Computed values

trigonal BaFeO6Te in P312 was studied in HSE06 hybrid DFT (remark: doubtful), where its theoretical maximum bandgap in the neighbourhood of the Fermi energy equals 2.799 eV.